Task: estimate the PET-MAD-S 1.6 (machine-learned potential) result for the ordered TiSi<sub>0.5</sub>Ge<sub>0.5</sub> (110) surface (P2/m, monoclinic) (9.1 Å film).
Answer: surface energy 1.33 J/m2

Task: estimate the MACE-MPA-0 (machine-learned potential) result for a (11-20) slab of yttrium aluminum nitride YAl<sub>3</sub>N<sub>4</sub> (P3m1, trigonal) (6.5 Å film).
Answer: surface energy 1.08 J/m2

Measurements on ZrO2 (monoclinic, P21/c) find a mean surface energy of 3.4 J/m² (surface enthalpy, anhydrous surface, averaged over facets, calorimetry on nanoparticles).
Task: estimate the PBE result for the (110) surface of anatase-type ZrO2 (I41/amd) (5.6 Å film).
Answer: surface energy 1.34 J/m2

Q: What does WC give for the PdAsSe (110) surface (P2<sub>1</sub>3, cubic) (8.6 Å film) (remark: doubtful: it includes the strain energy of another functional's geometry)?
A: The surface energy is 0.92 J/m2.

Task: estimate the revPBE result for the ordered PbSe<sub>0.6</sub>Te<sub>0.4</sub> (100) surface (C2/m, monoclinic) (12.9 Å film) (remark: doubtful: it includes the strain energy of another functional's geometry).
Answer: surface energy 0.31 J/m2

Q: What does PBE give for the hexagonal cadmium(II) sulfide (11-20) surface (8.4 Å film)?
A: The surface energy is 0.32 J/m2.

Q: What does PBE give for the (001) surface of MnFeGe2 (P21) (4.7 Å film)?
A: The surface energy is 1.08 J/m2.

Measurements on Al2O3 (phase not stated) find a mean surface energy of 0.905 J/m² (face).
Task: estimate the LDA result for a (11-20) slab of Al<sub>2</sub>O<sub>3</sub> (aluminium oxide) (R3m, rhombohedral) (4.5 Å film) (remark: doubtful: it includes the strain energy of another functional's geometry).
Answer: surface energy 2.19 J/m2

Task: estimate the r2SCAN+D4 result for the pyrite-type copper disulfide (001) surface (5.8 Å film) (remark: doubtful: it includes the strain energy of another functional's geometry).
Answer: surface energy 0.48 J/m2

Task: estimate the PET-OMat-S (machine-learned potential) result for the intermetallic Al<sub>2</sub>Ru (110) surface (Fm-3m, cubic) (4.1 Å film).
Answer: surface energy 1.31 J/m2

Task: estimate the vdW-DF-cx result for the (110) surface of AgPS3 (C2/m) (11.3 Å film) (remark: doubtful: it includes the strain energy of another functional's geometry).
Answer: surface energy 0.21 J/m2

Q: What does rigid-ion Morse (force field) give for a (100) slab of strontium titanium tin oxide Sr<sub>2</sub>TiSnO<sub>6</sub> (I4/m, tetragonal) (11.2 Å film) (remark: doubtful)?
A: The surface energy is 1.68 J/m2.

Task: estimate the SevenNet-l3i5 (machine-learned potential) result for the L21 SnFeRu<sub>2</sub> (110) surface (4.3 Å film).
Answer: surface energy 1.32 J/m2

Q: What does revPBE give for a (010) slab of chromium zinc telluride CrZn<sub>2</sub>Te<sub>3</sub> (Imm2, orthorhombic) (19.8 Å film) (remark: doubtful: it includes the strain energy of another functional's geometry)?
A: The surface energy is 0.15 J/m2.

Q: What does r2SCAN give for the NbTaAsP (010) surface (Imm2, orthorhombic) (3.4 Å film)?
A: The surface energy is 1.87 J/m2.

Q: What does PBEsol give for a (100) slab of manganese ruthenium platinum phosphide Mn<sub>2</sub>RuPtP<sub>2</sub> (Pmn2<sub>1</sub>, orthorhombic) (5.4 Å film)?
A: The surface energy is 1.91 J/m2.

Q: What does PBE+D3(BJ) give for a (11-20) slab of AgBiS<sub>2</sub> (silver bismuth disulfide) (R-3m, rhombohedral) (8.0 Å film) (remark: doubtful: it includes the strain energy of another functional's geometry)?
A: The surface energy is 0.76 J/m2.

Q: What does r2SCAN give for a (010) slab of palladium nickel silicide PdNiSi<sub>2</sub> (P2<sub>1</sub>/m, monoclinic) (8.4 Å film) (remark: doubtful: it includes the strain energy of another functional's geometry)?
A: The surface energy is 1.75 J/m2.

Task: estimate the CHGNet 0.3.0 (machine-learned potential) result for the (11-20) surface of Pb2SSe (R-3m) (8.5 Å film).
Answer: surface energy 0.15 J/m2

Task: estimate the rigid-ion Morse (force field) result for the ordered Mg<sub>0.5</sub>Zn<sub>0.5</sub>O (100) surface (Pmn2<sub>1</sub>, orthorhombic) (6.5 Å film).
Answer: surface energy 1.27 J/m2

Q: What does RPBE give for the (010) surface of GeSiN2O (Cm) (9.0 Å film) (remark: doubtful: it includes the strain energy of another functional's geometry)?
A: The surface energy is 1.66 J/m2.

Q: What does CHGNet 0.3.0 (machine-learned potential) give for the (100) surface of ZrCuSi2 (P4/nmm) (3.7 Å film)?
A: The surface energy is 1.14 J/m2.

Q: What does SevenNet-0 (machine-learned potential) give for the (110) surface of Y2Sc2InN5 (I4/mmm) (7.1 Å film)?
A: The surface energy is 0.88 J/m2.

Q: What does r2SCAN give for a (100) slab of calcium copper silicide CaCu<sub>2</sub>Si<sub>2</sub> (I4/mmm, tetragonal) (6.1 Å film) (remark: doubtful: it includes the strain energy of another functional's geometry)?
A: The surface energy is 1.34 J/m2.